Relaxed structures from a DFT study of interstitial H near the interface of HfSiO4 on Si(001)

They can include metastable forms and reference structures, such as a clean host or a free molecule. Learned potentials proposed many of the starting structures, and made any amorphous part.

A periodic cell (H5Hf19O88Si123, charge +1), relaxed in r2SCAN:
235
Lattice="10.8885 0 0 0 10.8885 0 -1.2979 0.0441 32.6726" pbc="T T T"
O 1.223 3.948 0.039
O 9.209 1.493 0.116
Si 0.289 5.246 0.434
Si 5.631 10.239 0.421
Si 4.834 5.744 0.46
Si 7.442 8.655 0.606
Si 10.324 0.382 0.654
Si 2.291 2.896 0.74
Si 2.605 7.908 0.692
Si 8.127 2.518 0.775
Si 6.446 1.24 1.773
Si 9.364 4.238 1.756
Si 6.458 6.884 1.79
Si 3.859 9.528 1.843
Si 3.829 4.159 1.933
Si 9.189 9.593 1.86
Si 1.035 1.421 2.016
Si 1.138 6.74 2.044
Si 7.891 5.514 3.103
Si 5.186 2.703 3.171
Si 10.576 8.195 3.194
Si 2.464 10.89 3.206
Si 7.862 0.039 3.276
Si 10.595 2.851 3.292
Si 5.134 8.159 3.282
Si 2.503 5.445 3.404
Si 6.571 4.101 4.506
Si 3.798 1.386 4.572
Si 9.228 1.438 4.602
Si 9.21 6.846 4.557
Si 1.088 9.537 4.561
Si 6.505 9.546 4.619
Si 1.082 4.113 4.695
Si 3.83 6.843 4.703
Si 10.62 0.043 5.913
Si 5.223 5.442 5.948
Si 5.146 0.034 5.958
Si 2.447 2.717 5.985
Si 7.884 2.781 5.958
Si 10.577 5.506 5.962
Si 2.428 8.212 5.987
Si 7.875 8.186 5.962
Si 1.078 1.366 7.339
Si 6.52 1.403 7.3
Si 3.827 4.103 7.301
Si 9.243 4.13 7.337
Si 1.059 6.849 7.321
Si 6.54 6.814 7.346
Si 3.793 9.572 7.345
Si 9.258 9.567 7.282
Si 7.886 0.028 8.639
Si 2.447 5.476 8.639
Si 2.436 0.027 8.72
Si -0.282 2.752 8.685
Si 5.176 2.757 8.67
Si 7.895 5.47 8.723
Si -0.287 8.215 8.669
Si 5.159 8.189 8.69
Si 3.829 1.41 10.035
Si 9.218 1.382 10.026
Si 1.11 4.123 10.022
Si 3.776 6.825 10.041
Si 9.259 6.862 10.049
Si 6.547 9.559 10.033
Si 6.514 4.103 10.068
Si 1.067 9.537 10.061
Si -0.316 0.016 11.377
Si 5.189 0.045 11.385
Si 7.852 2.71 11.42
Si 2.497 2.79 11.386
Si -0.248 5.498 11.372
Si 5.143 5.48 11.408
Si 2.425 8.174 11.431
Si 7.891 8.2 11.423
Si 1.106 1.388 12.631
Si 9.251 4.124 12.662
Si 3.835 9.565 12.719
Si 6.492 1.364 12.848
Si 3.833 4.13 12.829
Si 1.073 6.814 12.826
Si 6.498 6.84 12.765
Si 9.235 9.568 12.803
Si -0.227 2.764 13.93
Si 2.444 0.049 14.005
Si 7.856 5.409 14.042
Si 5.172 8.254 14.141
Si 5.156 2.754 14.242
Si 2.471 5.483 14.206
Si -0.317 8.184 14.167
Si 7.853 10.874 14.214
Si 9.322 1.458 15.3
Si 1.057 4.044 15.42
Si 9.091 6.83 15.432
Si 1.155 9.575 15.406
Si 3.67 1.387 15.508
Si 3.861 6.879 15.549
Si 6.606 4.083 15.577
Si 6.525 9.503 15.686
Si -0.124 0.205 16.616
Si -0.497 5.309 16.584
Si 5.627 5.883 16.716
Si 8.36 2.977 16.799
Si 2.74 8.532 16.822
Si 4.9 10.796 16.826
Si 2.017 2.454 16.89
Si 7.324 7.552 16.885
O 9.363 4.212 17.255
O 0.904 1.284 17.389
O 3.851 9.645 17.531
H 9.985 10.344 17.63
O 0.324 6.189 17.674
O 5.358 0.823 18.114
O 8.201 2.054 18.107
H 5.252 5.53 18.108
O 2.078 8.21 18.287
O 2.383 2.995 18.372
O 7.631 7.546 18.501
Hf 0.58 7.172 19.312
O 3.146 0.645 19.623
Si 4.779 1.002 19.608
O -0.322 0.46 19.844
O 9.908 8.569 19.776
Hf 3.191 9.416 19.878
Hf 8.83 1.734 19.959
Hf 1.509 2.098 19.965
O 9.808 5.891 20.011
O -0.127 3.261 20.144
O 4.151 7.735 20.1
O 5.086 2.448 20.234
O 4.324 5.049 20.249
O 7.505 0.395 20.312
O 1.936 6.255 20.33
O 1.266 9.226 20.34
Hf 8.245 7.299 20.357
O 8.315 3.646 20.468
Si -0.234 9.85 20.509
O 5.196 10.537 20.474
Si 9.711 4.394 20.724
Si 3.507 6.371 20.737
Si 4.229 3.621 21
O 2.691 3.164 21.091
O 7.595 8.989 21.276
Si 6.615 10.363 21.44
O 7.044 6.227 21.656
O 1.379 0.95 21.891
O 9.323 1.666 22.123
O 3.164 9.755 22.056
O -0.631 9.907 22.073
O 9.966 4.734 22.299
O 3.614 6.567 22.321
O 9.291 7.362 22.362
O 4.893 3.886 22.494
O 5.731 9.238 22.61
Si 2.659 0.289 22.71
O 6.902 0.559 22.665
O 3.833 1.342 22.925
Si 8.005 1.662 23.131
Si 9.662 6.032 23.229
Hf 7.342 8.001 23.193
Hf -0.189 0.403 23.308
Hf 6.55 5.049 23.298
Hf 4.124 8.19 23.319
O 7.297 3.093 23.385
O 5.734 6.955 23.898
O 2.075 7.99 24.03
O 8.246 5.883 24.055
O 1.848 10.897 24.102
Hf 4.595 2.668 24.175
O 0.042 6.174 24.202
O 8.891 0.986 24.363
O 7.83 9.123 24.68
Si 1.342 6.814 24.894
O 5.68 1.303 25.041
O -0.233 10.02 24.96
O 5.628 4.386 25.175
O 2.452 5.668 25.237
O 3.974 9.203 25.176
O 3.051 3.116 25.34
Hf 1.738 9.433 25.71
Hf 8.861 10.308 25.789
Si 2.552 4.384 26.213
O 0.967 7.68 26.214
Si 5.921 1.089 26.598
Si 4.535 9.258 26.697
O 7.456 0.662 26.937
O 1.096 4.264 26.949
O -1.053 1.18 26.961
O 5.649 8.142 27.085
O 5.074 10.718 27.103
Hf 5.727 4.42 27.173
O 1.228 10.638 27.217
O 5.684 2.492 27.343
O 8.99 9.166 27.412
O 3.608 4.599 27.473
O 3.174 9.09 27.545
O 7.639 4.732 27.733
Si 0.219 0.773 27.813
O 1.133 2.013 28.412
Si 5.806 7.636 28.641
Hf 8.424 1.076 28.681
O 5.206 6.118 28.685
Hf 0.622 4.088 28.786
O 9.581 3.22 28.88
Si 8.48 8.881 28.906
Si 8.683 4.624 28.958
O -0.886 5.626 29.042
O 7.392 7.667 29.012
O 3.542 0.836 29.068
O -0.581 0.29 29.178
O 7.844 10.258 29.47
Si 2.315 1.685 29.585
O 5.258 3.773 29.58
O 4.905 8.534 29.617
Hf 3.352 9.758 29.642
Hf 3.688 5.033 29.695
O 1.671 5.714 29.657
O -1.08 8.509 29.831
O 7.221 2.026 29.902
O 2.433 3.301 29.892
O 1.61 8.771 29.916
O 7.754 4.559 30.315
Si 6.608 3.405 30.355
Hf 0.209 7.037 30.382
O 1.57 0.679 30.625
Hf 0.195 10.11 30.75
O 3.846 10.262 31.548
O 4.084 5.176 31.682
O -0.925 6.114 31.701
H 6.57 8.291 31.911
O 6.076 3.312 31.976
O -1.093 10.824 32
H 5.303 3.943 32.089
O 0.426 8.437 32.06
H 1.728 2.248 32.334
O 2.343 6.842 32.659

A periodic cell (H5Hf19O88Si123, charge +1), relaxed in HSE06:
235
Lattice="10.8885 0 0 0 10.8885 0 -1.2979 0.0441 32.6726" pbc="T T T"
O 1.237 3.97 0.104
O 3.648 6.851 0.132
O 9.267 1.458 0.196
Si 5.516 9.928 0.336
Si 4.854 5.776 0.438
Si 0.295 5.265 0.468
Si 7.499 8.617 0.632
Si 10.369 0.366 0.719
Si 8.207 2.607 0.654
Si 2.557 7.929 0.723
Si 2.306 2.91 0.771
H 5.922 0.654 0.876
Si 9.4 4.256 1.771
Si 6.474 6.87 1.811
Si 3.855 4.191 1.927
Si 3.813 9.517 1.911
Si 9.199 9.608 1.918
Si 6.669 1.498 2.028
Si 1.062 1.442 2.06
Si 1.121 6.76 2.08
Si 7.924 5.525 3.121
Si 10.573 8.201 3.245
Si 2.482 0.047 3.262
Si 5.167 2.793 3.268
Si 10.611 2.875 3.314
Si 5.151 8.158 3.301
Si 7.897 0.019 3.368
Si 2.517 5.462 3.408
Si 3.817 1.409 4.632
Si 9.264 1.466 4.646
Si 6.603 4.155 4.564
Si 9.214 6.851 4.6
Si 1.1 9.553 4.589
Si 1.102 4.131 4.713
Si 3.839 6.851 4.722
Si 6.496 9.544 4.665
Si 10.642 0.06 5.948
Si 5.159 0.047 6
Si 2.454 2.741 6.02
Si 7.9 2.798 5.992
Si 5.234 5.475 5.989
Si 10.594 5.514 5.986
Si 2.441 8.225 6.005
Si 7.88 8.193 5.997
Si 6.535 1.419 7.327
Si 3.84 4.122 7.326
Si 1.071 6.863 7.338
Si 9.269 9.581 7.301
Si 1.09 1.384 7.37
Si 9.259 4.144 7.364
Si 6.548 6.835 7.386
Si 3.797 9.583 7.371
Si 2.443 0.04 8.742
Si 7.9 0.04 8.658
Si -0.273 2.764 8.709
Si 5.186 2.772 8.688
Si 2.456 5.492 8.655
Si 7.905 5.481 8.744
Si -0.278 8.227 8.681
Si 5.163 8.207 8.716
Si 3.838 1.423 10.047
Si 9.226 1.393 10.042
Si 1.121 4.136 10.034
Si 6.556 9.575 10.047
Si 6.522 4.113 10.083
Si 3.781 6.838 10.057
Si 9.269 6.876 10.059
Si 1.073 9.547 10.074
Si -0.311 0.024 11.386
Si 5.197 0.058 11.391
Si 7.857 2.718 11.43
Si 2.505 2.802 11.392
Si -0.24 5.508 11.375
Si 5.148 5.49 11.414
Si 2.429 8.184 11.44
Si 7.897 8.21 11.428
Si 1.113 1.398 12.63
Si 9.257 4.136 12.66
Si 3.842 9.576 12.717
Si 3.839 4.14 12.832
Si 1.078 6.821 12.827
Si 6.503 6.85 12.764
Si 9.238 9.576 12.805
Si 6.495 1.373 12.852
Si -0.224 2.774 13.921
Si 2.451 0.059 13.997
Si 7.858 5.416 14.034
Si 5.178 8.262 14.134
Si 5.159 2.762 14.24
Si 2.475 5.49 14.201
Si -0.316 8.188 14.158
Si 7.851 10.877 14.21
Si 9.319 1.465 15.28
Si 1.059 4.051 15.409
Si 9.089 6.838 15.419
Si 1.16 9.577 15.383
Si 3.673 1.396 15.499
Si 3.867 6.888 15.534
Si 6.613 4.09 15.565
Si 6.524 9.506 15.681
Si -0.125 0.205 16.578
Si -0.5 5.315 16.565
Si 5.631 5.891 16.696
Si 8.362 2.979 16.783
Si 2.741 8.538 16.807
Si 4.896 10.8 16.818
Si 2.011 2.453 16.872
Si 7.327 7.556 16.875
O 9.364 4.215 17.222
O 0.905 1.278 17.336
O 3.846 9.651 17.508
H 9.99 10.345 17.597
O 0.31 6.199 17.653
O 5.347 0.822 18.106
O 8.205 2.06 18.087
H 5.248 5.531 18.082
O 2.078 8.213 18.265
O 2.359 2.984 18.356
O 7.634 7.545 18.484
Hf 0.578 7.175 19.293
O 3.143 0.651 19.614
Si 4.774 1.004 19.601
O -0.341 0.453 19.824
O 9.906 8.563 19.763
Hf 8.817 1.73 19.947
Hf 3.187 9.421 19.873
Hf 1.512 2.111 19.973
O 9.808 5.889 19.999
O -0.131 3.258 20.141
O 4.137 7.738 20.087
O 5.077 2.452 20.22
O 4.327 5.053 20.24
O 7.485 0.4 20.3
O 1.936 6.254 20.298
Hf 8.239 7.295 20.349
O 1.258 9.226 20.31
O 8.315 3.646 20.44
Si -0.24 9.848 20.491
O 5.185 10.539 20.463
Si 9.705 4.393 20.709
Si 3.499 6.372 20.719
Si 4.232 3.627 20.993
O 2.694 3.18 21.081
O 7.587 8.989 21.26
Si 6.607 10.36 21.428
O 7.045 6.23 21.651
O 1.368 0.957 21.874
O 3.147 9.762 22.04
O 9.306 1.658 22.105
O -0.627 9.907 22.053
O 9.945 4.732 22.283
O 3.592 6.572 22.299
O 9.28 7.36 22.343
O 4.891 3.882 22.486
O 5.724 9.234 22.586
Si 2.642 0.295 22.697
O 6.897 0.553 22.653
O 3.807 1.348 22.917
Si 7.993 1.659 23.117
Si 9.646 6.031 23.21
Hf 7.333 7.999 23.178
Hf -0.208 0.404 23.293
Hf 6.544 5.041 23.303
Hf 4.116 8.188 23.297
O 7.298 3.091 23.368
O 5.722 6.955 23.872
O 8.237 5.891 24.042
O 2.072 7.978 24.033
O 1.818 10.896 24.077
Hf 4.562 2.674 24.177
O 0.033 6.17 24.168
O 8.882 0.988 24.345
O 7.829 9.117 24.664
Si 1.318 6.806 24.883
O -0.256 10.036 24.949
O 5.634 1.294 25.031
O 3.961 9.226 25.128
O 5.614 4.371 25.161
O 2.413 5.662 25.246
O 3.006 3.116 25.313
Hf 1.691 9.432 25.68
Hf 8.832 10.313 25.785
Si 2.513 4.368 26.207
O 0.912 7.684 26.179
Si 5.878 1.079 26.585
Si 4.516 9.249 26.642
O 7.415 0.662 26.917
O 1.06 4.231 26.936
O 9.81 1.155 26.961
O 5.618 8.129 27.028
O 5.035 10.701 27.089
Hf 5.698 4.398 27.183
O 1.189 10.602 27.232
O 5.611 2.471 27.327
O 8.954 9.184 27.416
O 3.573 4.572 27.454
O 3.14 9.057 27.468
O 7.611 4.691 27.73
Si 0.183 0.744 27.823
O 1.101 1.98 28.417
O 5.179 6.098 28.618
Si 5.765 7.615 28.582
Hf 8.379 1.084 28.672
Hf 0.582 4.063 28.774
O 9.55 3.194 28.883
Si 8.43 8.892 28.903
Si 8.628 4.58 28.975
O 7.338 7.682 28.98
O 3.479 0.783 29.097
O -0.94 5.591 29.055
O -0.623 0.28 29.189
O 4.839 8.506 29.538
Hf 3.262 9.687 29.521
O 7.803 10.264 29.474
Si 2.265 1.659 29.604
O 5.234 3.778 29.599
O 1.599 5.686 29.638
Hf 3.669 5.003 29.693
O 7.179 2.063 29.824
O -1.15 8.494 29.844
O 1.516 8.742 29.839
O 2.388 3.273 29.897
O 7.716 4.548 30.326
Hf 0.145 7.003 30.345
Si 6.553 3.392 30.447
O 1.517 0.665 30.651
Hf 0.149 10.085 30.746
O 3.721 10.037 31.512
O 3.959 5.381 31.593
O -0.937 6.115 31.734
H 6.643 8.265 31.942
O 6.148 3.208 32.002
O 0.45 8.419 32.044
O -1.067 10.76 32.084
H 1.715 2.253 32.353

A periodic cell (H5Hf19O88Si123, net moment 1 μB), relaxed in HSE06:
235
Lattice="10.8885 0 0 0 10.8885 0 -1.2979 0.0441 32.6726" pbc="T T T"
O 1.26 4.01 0.137
Si 5.5 10.07 0.133
O 9.249 1.478 0.224
O 3.648 6.842 0.162
Si 0.298 5.294 0.497
Si 4.867 5.788 0.466
Si 7.44 8.697 0.599
Si 10.341 0.375 0.74
Si 8.156 2.594 0.703
Si 2.608 7.978 0.734
Si 2.323 2.941 0.801
Si 9.388 4.266 1.77
Si 6.492 6.922 1.802
Si 3.905 9.613 1.848
Si 9.155 9.633 1.932
Si 3.875 4.212 1.966
Si 1.067 1.453 2.056
Si 6.646 1.512 2.109
Si 1.138 6.816 2.079
Si 7.932 5.565 3.119
Si 2.52 0.067 3.238
Si 10.574 8.246 3.244
Si 5.202 2.842 3.321
Si 10.618 2.896 3.312
Si 5.162 8.218 3.278
Si 7.913 0.072 3.408
Si 2.527 5.51 3.414
Si 3.825 1.444 4.636
Si 6.614 4.219 4.592
Si 9.227 6.885 4.601
Si 1.121 9.597 4.58
Si 9.292 1.494 4.672
Si 1.112 4.161 4.708
Si 3.859 6.908 4.714
Si 6.512 9.575 4.672
Si -0.21 0.096 5.963
Si 5.166 0.077 6.003
Si 2.465 2.775 6.023
Si 7.914 2.836 5.996
Si 5.248 5.539 6.002
Si 10.604 5.542 5.985
Si 7.894 8.225 6.004
Si 2.451 8.263 6.002
Si 6.548 1.45 7.326
Si 3.856 4.162 7.322
Si 1.085 6.893 7.335
Si 9.29 9.614 7.301
Si 1.114 1.419 7.388
Si 9.272 4.175 7.371
Si 6.563 6.879 7.405
Si 3.808 9.616 7.377
Si 7.914 0.07 8.657
Si -0.261 2.794 8.718
Si 5.199 2.804 8.686
Si 2.468 5.522 8.657
Si 5.174 8.244 8.729
Si -0.264 8.254 8.682
Si 2.462 0.07 8.755
Si 7.918 5.511 8.752
Si 9.238 1.419 10.047
Si 1.134 4.165 10.039
Si 3.857 1.453 10.053
Si 6.535 4.139 10.087
Si 3.793 6.865 10.061
Si 9.284 6.903 10.064
Si 1.086 9.572 10.078
Si 6.571 9.608 10.053
Si -0.301 0.046 11.39
Si 5.212 0.087 11.398
Si 7.868 2.741 11.435
Si 2.517 2.826 11.396
Si -0.229 5.534 11.381
Si 5.157 5.513 11.418
Si 2.44 8.208 11.446
Si 7.909 8.235 11.431
Si 1.126 1.417 12.632
Si 9.269 4.158 12.664
Si 3.856 9.599 12.721
Si 3.85 4.16 12.837
Si 1.089 6.843 12.834
Si 6.514 6.871 12.766
Si 9.249 9.597 12.811
Si 6.508 1.396 12.863
Si -0.212 2.791 13.923
Si 2.461 0.076 14.001
Si 7.866 5.434 14.038
Si 5.189 8.282 14.138
Si 5.167 2.78 14.248
Si 2.483 5.506 14.207
Si -0.307 8.206 14.166
Si 7.861 10.894 14.218
Si 9.334 1.481 15.283
Si 1.071 4.062 15.416
Si 9.098 6.852 15.425
Si 1.171 9.593 15.391
Si 3.682 1.408 15.508
Si 3.878 6.903 15.534
Si 6.623 4.105 15.571
Si 6.535 9.52 15.688
Si -0.114 0.221 16.585
Si -0.495 5.322 16.565
Si 5.64 5.905 16.699
Si 8.371 2.987 16.787
Si 2.75 8.545 16.81
Si 4.903 10.807 16.823
Si 2.021 2.464 16.883
Si 7.335 7.567 16.882
O 9.371 4.223 17.231
O 0.911 1.292 17.356
O 3.856 9.655 17.518
H 9.995 10.358 17.597
O 0.316 6.206 17.653
O 5.352 0.828 18.114
O 8.214 2.059 18.086
H 5.254 5.549 18.087
O 2.092 8.208 18.27
O 2.373 2.989 18.369
O 7.636 7.544 18.493
Hf 0.583 7.171 19.295
O 3.144 0.642 19.619
Si 4.775 0.995 19.609
O -0.341 0.44 19.826
O 9.909 8.552 19.767
Hf 8.817 1.715 19.948
Hf 3.193 9.411 19.875
Hf 1.514 2.1 19.974
O 9.812 5.878 19.997
O -0.131 3.245 20.139
O 4.136 7.725 20.109
O 5.078 2.438 20.238
O 4.328 5.036 20.249
O 7.484 0.384 20.296
O 1.937 6.238 20.295
O 1.261 9.216 20.31
O 8.314 3.633 20.43
Hf 8.24 7.279 20.357
Si -0.238 9.837 20.495
O 5.186 10.524 20.46
Si 9.704 4.38 20.703
Si 3.497 6.352 20.729
Si 4.231 3.612 21.01
O 2.692 3.168 21.089
O 7.599 8.977 21.262
Si 6.61 10.343 21.429
O 7.048 6.212 21.654
O 1.366 0.945 21.874
O 3.146 9.751 22.039
O 9.302 1.644 22.102
O -0.624 9.893 22.056
O 9.934 4.711 22.278
O 3.579 6.54 22.309
O 9.283 7.342 22.345
O 4.887 3.866 22.503
O 5.73 9.216 22.573
Si 2.639 0.283 22.7
O 6.896 0.54 22.65
O 3.803 1.337 22.92
Si 7.993 1.645 23.119
Si 9.644 6.01 23.208
Hf 7.336 7.985 23.183
Hf -0.211 0.389 23.302
Hf 6.537 5.023 23.324
Hf 4.116 8.174 23.284
O 7.301 3.078 23.369
O 5.721 6.94 23.868
O 8.238 5.876 24.046
O 2.086 7.944 24.048
O 0.041 6.135 24.15
O 1.811 10.878 24.075
Hf 4.554 2.655 24.2
O 8.88 0.977 24.347
O 7.829 9.108 24.661
Si 1.31 6.779 24.89
O -0.266 10.026 24.949
O 5.615 1.26 25.042
O 3.989 9.24 25.073
O 5.61 4.34 25.174
O 2.987 3.092 25.315
O 2.394 5.636 25.277
Hf 1.686 9.405 25.681
Hf 8.828 10.301 25.802
Si 2.493 4.333 26.23
O 0.862 7.67 26.16
Si 5.855 1.035 26.599
Si 4.513 9.2 26.598
O 7.402 0.645 26.923
O 9.805 1.125 26.972
O 1.04 4.184 26.952
O 5.608 8.064 26.954
O 5.023 10.644 27.095
Hf 5.683 4.35 27.218
O 1.192 10.587 27.226
O 5.561 2.419 27.341
O 3.111 8.975 27.369
O 8.952 9.167 27.423
O 3.555 4.523 27.47
O 7.603 4.627 27.742
Si 0.176 0.709 27.842
O 1.09 1.94 28.452
Si 5.757 7.568 28.518
O 5.173 6.052 28.589
Hf 8.366 1.054 28.691
Hf 0.577 4.027 28.8
O 9.546 3.153 28.907
O 7.324 7.644 28.925
Si 8.408 8.863 28.907
Si 8.622 4.538 28.991
O -0.949 5.552 29.056
O -0.639 0.233 29.194
O 3.428 0.697 29.158
O 4.824 8.477 29.434
Hf 3.192 9.581 29.476
O 7.762 10.234 29.461
O 5.238 3.757 29.604
O 1.592 5.652 29.646
Si 2.239 1.613 29.66
Hf 3.657 4.968 29.727
O 1.399 8.699 29.728
O 7.17 2.039 29.837
O 2.392 3.234 29.918
O 9.675 8.463 29.884
O 7.711 4.52 30.339
Hf 0.127 6.994 30.343
Si 6.547 3.366 30.476
O 1.454 0.676 30.724
Hf 0.123 10.066 30.788
O 3.484 9.635 31.439
O 3.949 5.373 31.609
O -0.946 6.122 31.745
O 6.128 3.197 32.022
H 6.704 8.259 31.979
O 0.488 8.414 32.031
O -1.125 10.744 32.089
H 1.743 2.307 32.377
H 4.579 0.671 32.667

A periodic cell (H5Hf19O88Si123, charge -1), relaxed in HSE06:
235
Lattice="10.8885 0 0 0 10.8885 0 -1.2979 0.0441 32.6726" pbc="T T T"
O 1.264 4.02 0.148
Si 5.482 10.272 0.115
O 9.246 1.49 0.23
O 3.61 6.824 0.165
Si 0.263 5.275 0.512
Si 4.862 5.812 0.481
Si 7.401 8.843 0.588
Si 8.063 2.511 0.75
Si 2.592 7.979 0.749
Si 10.333 0.391 0.753
Si 2.336 2.96 0.814
Si 9.332 4.235 1.758
Si 6.494 7.002 1.764
Si 3.889 9.67 1.794
Si 6.477 1.245 1.931
Si 3.911 4.206 1.981
Si 9.147 9.669 1.963
Si 1.066 1.475 2.06
Si 1.119 6.807 2.084
Si 7.922 5.603 3.091
Si 2.521 0.085 3.234
Si 5.284 2.779 3.247
Si 5.164 8.286 3.243
Si 10.572 8.262 3.244
Si 10.612 2.92 3.309
Si 7.91 0.153 3.403
Si 2.544 5.519 3.408
Si 6.607 4.221 4.545
Si 3.848 1.473 4.606
Si 9.223 6.899 4.591
Si 1.123 9.616 4.574
Si 9.304 1.514 4.679
Si 1.12 4.178 4.698
Si 3.873 6.947 4.683
Si 6.536 9.614 4.654
Si -0.203 0.115 5.961
Si 5.172 0.097 5.985
Si 2.477 2.785 6.005
Si 7.921 2.87 5.979
Si 5.255 5.553 5.963
Si 10.608 5.559 5.973
Si 7.891 8.242 5.992
Si 2.459 8.283 5.989
Si 6.555 1.474 7.307
Si 3.861 4.184 7.3
Si 1.091 6.911 7.322
Si 9.293 9.629 7.29
Si 1.129 1.432 7.38
Si 9.279 4.194 7.365
Si 6.565 6.886 7.386
Si 3.818 9.634 7.365
Si 7.916 0.089 8.643
Si 2.473 5.536 8.644
Si 2.473 0.084 8.749
Si -0.253 2.807 8.707
Si 5.204 2.825 8.669
Si 7.922 5.528 8.743
Si -0.259 8.27 8.672
Si 5.179 8.255 8.715
Si 9.244 1.432 10.037
Si 3.868 1.47 10.043
Si 1.141 4.179 10.029
Si 6.577 9.621 10.04
Si 6.54 4.153 10.078
Si 3.799 6.878 10.052
Si 9.289 6.919 10.055
Si 1.093 9.586 10.071
Si -0.296 0.058 11.384
Si 5.219 0.1 11.39
Si 2.523 2.838 11.388
Si 7.873 2.753 11.428
Si -0.224 5.546 11.372
Si 5.162 5.525 11.411
Si 2.446 8.22 11.44
Si 7.914 8.249 11.423
Si 1.132 1.428 12.627
Si 9.276 4.169 12.659
Si 3.863 9.612 12.715
Si 3.856 4.17 12.832
Si 1.094 6.852 12.829
Si 6.52 6.883 12.76
Si 9.254 9.608 12.807
Si 6.515 1.405 12.858
Si -0.206 2.801 13.919
Si 2.466 0.085 13.998
Si 7.871 5.444 14.034
Si 5.194 8.292 14.134
Si 5.171 2.788 14.245
Si 2.487 5.514 14.203
Si -0.303 8.214 14.163
Si 7.866 10.903 14.216
Si 9.341 1.489 15.28
Si 1.077 4.068 15.417
Si 9.103 6.859 15.425
Si 1.177 9.6 15.389
Si 3.688 1.415 15.509
Si 3.882 6.911 15.531
Si 6.629 4.111 15.569
Si 6.541 9.526 15.69
Si -0.109 0.227 16.582
Si -0.492 5.325 16.564
Si 5.644 5.912 16.696
Si 8.377 2.99 16.787
Si 2.753 8.55 16.811
Si 4.907 10.811 16.826
Si 2.026 2.469 16.887
Si 7.341 7.571 16.886
O 9.375 4.227 17.233
O 0.915 1.296 17.36
O 3.859 9.659 17.523
H 9.998 10.365 17.594
O 0.318 6.205 17.658
O 5.354 0.829 18.122
O 8.222 2.06 18.088
H 5.256 5.556 18.083
O 2.093 8.21 18.271
O 2.378 2.986 18.377
O 7.639 7.54 18.5
Hf 0.588 7.169 19.298
O 3.148 0.637 19.626
Si 4.779 0.991 19.617
O -0.335 0.433 19.828
O 9.914 8.546 19.772
Hf 3.198 9.405 19.881
Hf 8.822 1.708 19.95
Hf 1.519 2.094 19.981
O 9.817 5.872 20.003
O -0.126 3.24 20.145
O 4.143 7.718 20.101
O 7.488 0.376 20.298
O 5.081 2.432 20.252
O 4.335 5.027 20.262
O 1.946 6.235 20.295
O 1.266 9.209 20.316
O 8.319 3.626 20.429
Hf 8.241 7.269 20.366
Si -0.234 9.83 20.5
O 5.19 10.518 20.466
Si 9.706 4.373 20.707
Si 3.506 6.349 20.731
Si 4.235 3.605 21.027
O 2.694 3.163 21.098
O 7.601 8.97 21.269
Si 6.614 10.337 21.437
O 7.051 6.205 21.663
O 1.372 0.935 21.879
O 3.152 9.744 22.045
O 9.307 1.635 22.102
O -0.623 9.885 22.059
O 9.932 4.703 22.282
O 3.589 6.544 22.309
O 9.286 7.335 22.351
O 4.887 3.857 22.52
O 5.733 9.212 22.582
Si 2.643 0.275 22.71
O 6.902 0.538 22.653
O 3.804 1.332 22.93
Si 8.002 1.64 23.124
Si 9.645 6.002 23.213
Hf 7.338 7.979 23.193
Hf -0.206 0.374 23.315
Hf 6.537 5.011 23.348
Hf 4.12 8.171 23.304
O 7.318 3.077 23.371
O 5.723 6.935 23.879
O 8.241 5.871 24.055
O 0.045 6.122 24.149
O 2.094 7.922 24.058
O 1.813 10.863 24.082
Hf 4.549 2.647 24.226
O 8.889 0.974 24.351
O 7.834 9.11 24.66
Si 1.31 6.763 24.901
O -0.269 10.011 24.947
O 5.617 1.247 25.048
O 3.984 9.229 25.09
O 5.612 4.325 25.186
O 2.976 3.074 25.329
O 2.382 5.611 25.293
Hf 1.698 9.386 25.705
Hf 8.835 10.294 25.818
O 0.855 7.655 26.164
Si 2.483 4.312 26.254
Si 5.854 1.016 26.608
Si 4.499 9.184 26.626
O 7.403 0.637 26.929
O 9.804 1.112 26.987
O 1.034 4.156 26.977
O 5.597 8.043 26.957
O 5.024 10.627 27.101
O 1.181 10.587 27.208
O 5.54 2.397 27.343
Hf 5.68 4.329 27.254
O 3.094 8.961 27.383
O 8.954 9.144 27.42
O 3.55 4.504 27.482
O 7.604 4.587 27.762
Si 0.175 0.694 27.86
O 1.097 1.912 28.481
Si 5.758 7.545 28.521
O 5.171 6.03 28.593
Hf 8.363 1.033 28.712
Hf 0.578 3.998 28.832
O 9.546 3.116 28.935
O 7.33 7.613 28.908
Si 8.409 8.835 28.907
Si 8.622 4.502 29.018
O -0.951 5.514 29.072
O -0.642 0.204 29.201
O 3.426 0.648 29.204
O 4.838 8.456 29.44
O 7.756 10.205 29.453
O 5.244 3.743 29.605
Hf 3.195 9.536 29.577
Si 2.245 1.578 29.699
O 1.587 5.62 29.669
O 1.382 8.669 29.741
O 7.156 2.015 29.841
Hf 3.652 4.945 29.759
O 2.401 3.203 29.942
O 9.666 8.435 29.889
O 7.707 4.487 30.359
Hf 0.118 6.974 30.376
Si 6.537 3.336 30.505
O 1.444 0.647 30.753
Hf 0.108 10.043 30.816
O 3.456 9.517 31.508
O 3.945 5.382 31.618
O -0.979 6.104 31.754
O 6.101 3.168 32.037
O 0.452 8.39 32.041
H 6.688 8.402 31.977
H 4.363 0.734 32.09
O -1.139 10.747 32.096
H 1.744 2.323 32.383
